1. C (P6/mmm), neutral H interstitial, 72-atom cell: HSE12s (remark: doubtful: the moment doesn't fit the electron count, so bands are partly filled on this k-mesh) calculated HOMO-LUMO gap 0.000 eV, total magnetic moment per cell 2 μ_B, largest local magnetic moment (spin contribution) 0.376 μ_B
2. LaTl2P2S7 (No. 12), neutral phosphorus vacancy defect (next to 4 S), 24 atoms per supercell: HSE calculated HOMO-LUMO gap 0.000 eV
3. BaAg2GeSeTe3 (No. 1), substitutional chlorine impurity at the tellurium site (site 3 of 3), 1 in every 12 substituted: HSE calculated HOMO-LUMO gap 0.000 eV
4. PbSnS2 (P1), I substituting for S (site 2 of 6), 1 in 12: WC calculated HOMO-LUMO gap 0.000 eV
5. HgZnSe2 (P3m1), neutral Se vacancy (site 6 of 8), 48-atom cell: rev-vdW-DF2 calculated HOMO-LUMO gap 0.000 eV
6. Sr2SnO4 (No. 55), neutral interstitial strontium, 28 atoms per supercell: evGW@r²SCAN calculated HOMO-LUMO gap 1.634 eV
7. ordered InAs0.75Sb0.25 (No. 115), neutral antimony vacancy defect, 32 atoms per supercell: HSE calculated HOMO-LUMO gap 0.000 eV
8. GaAl3P3Sb (P3m1), Zn substituting for Ga, 1 in 4: LDA calculated HOMO-LUMO gap 0.000 eV